With GGA-PBEsol, we obtain for a (001)-oriented surface of CuLaO₃ (P2₁/c) (12.5 Å slab) an ionization energy of 4.90 eV.